First-principles data

crystal  space group  system  experimental value  theory  calculated VBM–CBM gap [eV]
zincblende BP  F-43m, #216  -  band gap 2.0 eV (298 K)  DFT-PBE  1.24
PbPS3  -  sheet, +4% biaxial strain in its plane  -  DFT-HSE06  2.37
rhombohedral KO3Br  R3m, #160  under biaxial strain of -3% in the (0001) plane  -  DFT-PBE  3.86
cubic ordered Mg0.75Cd0.25O  Pm-3m, #221  -  -  DFT-HSE06  2.70